r2SCAN predicts that orthorhombic Mg-Au-Sn compound Mg₄AuSn (Pnma) has a field gradient Vzz (Sn) of 21.6 ×10²¹ V/m² and a field gradient's asymmetry (Sn) of 0.40.
r²SCAN+rVV10 predicts that monoclinic C₁₃H₁₅NOS₂ (P2₁) has an elastic constant (C11) of 18.5 GPa, an elastic constant (C12) of 7.4 GPa, an elastic constant (C13) of 9.3 GPa, an elastic constant (C22) of 13.8 GPa, an elastic constant (C23) of 7.0 GPa and an elastic constant (C33) of 11.1 GPa.
r2SCAN gives monoclinic Sc-Cu-In compound Sc₃Cu₂In₄ (C2/m) a states at the Fermi level per eV per atom of its element (Sc 3d) of 0.92, a states at the Fermi level per eV per atom of its element (Cu 3d) of 0.12, a states at the Fermi level per eV per atom of its element (In 5s) of 0.023 and a states at the Fermi level per eV per atom of its element (In 5p) of 0.31.
r2SCAN predicts that tetragonal Rb-Mg-Pb compound Rb₂Mg₅Pb₃ (I4/mmm) has a states at the Fermi level of 0.38 per eV per atom.
r2SCAN predicts that rhombohedral Bi₃O₃(AsO₄) (R3m) has a quadrupole coupling size (As) of 4.21 MHz and a highest NQR line (As) of 2.11 MHz.
r²SCAN+rVV10 gives monoclinic barium gallium arsenide Ba₃GaAs (C2/m) a plasma frequency of 0.94 eV, a rms Fermi velocity of 2.61 ×10⁵ m/s, a resistivity times mean free path of 151 ×10⁻¹⁶ Ω m², a lowest plasma frequency of 0.61 eV, a highest plasma frequency of 1.11 eV and a resistivity times mean free path along best axis of 110 ×10⁻¹⁶ Ω m².
r²SCAN+rVV10 gives monoclinic C₁₂H₁₉BiN₂O₄S (Pc) an electron density of states mass of 4.6 m_e, an effective density of conduction states at 300 K of 2.5e+20 per cm³, a distance to the next conduction band of 0.00 eV, a hole mass of 8.6 m_e, a hole density of states mass of 6.5 m_e and an effective density of valence states at 300 K of 4.1e+20 per cm³.
r2SCAN predicts that orthorhombic BaBr₂·H₂O (Pnma) has a bulk modulus of 26 GPa.
HSE06 gives orthorhombic CaSe₂O₅ (Pbca) a calculated least direct gap of 4.90 eV and a calculated band gap with spin-orbit coupling of 4.90 eV.
r2SCAN predicts that monoclinic NaGd(SO₄)₂ (P2₁/m) has a mean spins with what they induce (Gd) of 7 μB.
r2SCAN predicts that tetragonal Mg-Zr-Al compound MgZr₂Al (P4/mmm) has a volume of 20.4 Å³/atom.
r²SCAN+rVV10 gives triclinic iridium vanadium sulfide IrV₂S₆ (P1̄) an electron mass within layers of 5.0 m_e, an electron density of states mass of 7.9 m_e, an effective density of conduction states at 300 K of 5.5e+20 per cm³, a distance to the next conduction band of its spin of 0.08 eV, a hole mass of 3.5 m_e and a hole mass within layers of 4.5 m_e.
r2SCAN predicts that tetragonal uranium nickel phosphide UNi₂P₂ (I4/mmm) has a largest spin moment within a sphere of 2.16 μB.
r2SCAN predicts that cubic Mg-Ni-Sn compound MgNiSn (F4̄3m) has an electrons per atom (filled shells, Ni 3d) of 9.0, a band centre from the Fermi level (filled shells, Ni 3d) of -1.69 eV, an electrons per atom (filled shells, Sn 5s) of 1.6, a band centre from the Fermi level (filled shells, Sn 5s) of -7.51 eV, an electrons per atom (filled shells, Sn 5p) of 3.4 and a band centre from the Fermi level (filled shells, Sn 5p) of -2.77 eV.
r²SCAN+rVV10 gives orthorhombic Al₅Sb₃Se₃ (Pmm2) a shear modulus of 21.8 GPa, a Young's modulus of 55.5 GPa, a Poisson ratio of 0.27, a density of 3.98 g/cm³, a hydrostatic bulk modulus of 39.9 GPa and a universal anisotropy index of 1.1.
r2SCAN predicts that tetragonal La-Au-Zn-Ga compound La₂Au₄ZnGa₃ (P4̄m2) has a permittivity at 633 nm (ε1) of -5.7 and a permittivity at 633 nm (ε2) of 16.
r²SCAN+rVV10 predicts that rhombohedral sodium thallium cadmium chloride Na₃Tl₃CdCl₈ (R3̄m) has an electron effective mass of 0.62 m_e.
r2SCAN gives monoclinic Ag-Zn-Ga compound AgZnGa₅ (C2/c) an interband ε2 (0.5 eV) of 215, an interband ε2 (0.75 eV) of 146, an interband ε2 (1 eV) of 100, an interband ε2 (1.25 eV) of 71, an interband ε2 (1.5 eV) of 53 and an interband ε2 (2 eV) of 29.
r2SCAN predicts that Ti5Ga3Al (P63/mcm) has a formation energy of -0.46 eV/atom.
r²SCAN+rVV10 predicts that orthorhombic cesium zinc uranium selenide CsZnUSe₃ (Cmcm) has a nearest neighbours (Zn–Se) of 2.43 Å, a nearest neighbours (U–Se) of 2.94 Å and a nearest neighbours (Cs–Se) of 3.62 Å.
r2SCAN predicts that monoclinic yttrium palladium oxide Y₄Pd₂O (P2₁/m) has an interband ε2 (0.5 eV) of 68, an interband ε2 (0.75 eV) of 42, an interband ε2 (1 eV) of 29, an interband ε2 (1.25 eV) of 23, an interband ε2 (1.5 eV) of 16 and an interband ε2 (2 eV) of 8.7.
r²SCAN+rVV10 gives orthorhombic strontium antimonide SrSb₂ (Cmm2) a unscreened plasma energy of free electrons of 2.08 eV, a lowest plasmon of 13.59 eV, a sunlight absorbed by an opaque piece of 53 %, a daylight through a 10 nm film of 25 %, a width of hyperbolic range of 0.00 eV and a mean interband ε2 from 800 to 2500 nm of 19.
r2SCAN predicts that ThPtGa (P-62m) has a calculated band gap of 0.00 eV.
r2SCAN gives orthorhombic lanthanum rhodium nitride LaRhN₃ (Cmmm) (remark: metallic, and in good metals electrons carry most of the heat) a bulk over shear modulus of 2.20, a longitudinal sound speed of 5.24 km/s, a transverse sound speed of 2.79 km/s, a mean sound speed of 3.12 km/s, a Debye temperature of 385 K and a minimum lattice thermal conductivity of 1.0 W/(m K).
r²SCAN+U predicts that monoclinic sodium lithium cobalt oxide NaLiCoO₃ (C2/c) has an electron density of states mass of 4.9 m_e, an effective density of conduction states at 300 K of 2.7e+20 per cm³, a distance to the next conduction band of its spin of 0.62 eV, a hole mass of 2.6 m_e, a hole density of states mass of 5.4 m_e and an effective density of valence states at 300 K of 3.2e+20 per cm³.
r2SCAN gives tetragonal Pd-Cu-Al compound PdCu₄Al₂ (I4/mmm) a formation energy of -0.33 eV/atom.
HSE06 gives triclinic C₁₂H₁₁ClN₄O₂ (P1̄) a calculated least direct gap of 3.69 eV and a calculated band gap with spin-orbit coupling of 3.69 eV.
r2SCAN gives orthorhombic La-Pt-In compound La₆PtIn₃ (Pnnm) a states at the Fermi level per eV per atom of its element (La 5d) of 0.89, a states at the Fermi level per eV per atom of its element (La 4f) of 0.13, a states at the Fermi level per eV per atom of its element (Pt 5d) of 0.14, a states at the Fermi level per eV per atom of its element (In 5s) of 0.021 and a states at the Fermi level per eV per atom of its element (In 5p) of 0.64.
r2SCAN predicts that TlCr2V3S8 (Cm) has a bulk over shear modulus of 1.63, a longitudinal sound speed of 5.00 km/s, a transverse sound speed of 2.91 km/s, a mean sound speed of 3.23 km/s, a Debye temperature of 363 K and a minimum lattice thermal conductivity of 0.86 W/(m K).
r²SCAN+rVV10 predicts that monoclinic GeIrS₄ (C2/m) has a unscreened plasma energy of free electrons of 2.67 eV, a least unscreened plasma energy over polarisations of 1.67 eV, a lowest plasmon of 1.22 eV, a width of clear window above plasmon of 0.00 eV, a sunlight absorbed by an opaque piece of 68 % and a daylight through a 10 nm film of 64 %.
r2SCAN gives orthorhombic barium platinum germanide BaPt₂Ge (Pmmn) a resistivity times mean free path along worst axis of 90.7 ×10⁻¹⁶ Ω m².
r²SCAN+rVV10 shifted to the HSE06 gap gives trigonal potassium indium bromide KInBr₃ (P3̄) an onset of direct absorption at 1 per μm of 3.39 eV, a calculated onset above band gap of 0.06 eV, an onset of direct absorption at 10 per μm of 3.77 eV, a direct absorption at 589 nm of 0.00 per μm and an efficiency of an ideal solar cell 0.5 μm thick by direct absorption of 1.7 %.